Simulation summary

Calculations on the reaction Hf(NEtMe)4 → C12H31HfN4* + H* (by C-H scission; Hf(NEtMe)4 = tetrakis(ethylmethylamido)hafnium) at a full inhibitor layer of aniline (bound by aniline → C6H6N* + ½ H2; 1.9 per nm²) on clean Ru(0001) surface (supercell area of 1.57 nm²) with rev-vdW-DF2//r2SCAN+rVV10 (remark: not checked against measurements) yield a transition-state energy referenced to the reactants at infinite separation of -0.09 eV, an Ea from the adsorbed state of 0.92 eV, a change in transition-state energy on inhibition, inhibited minus uninhibited, most favourable site on each surface of 2.62 eV and a reaction energy before product desorption, relative to the separated reactants of -0.67 eV.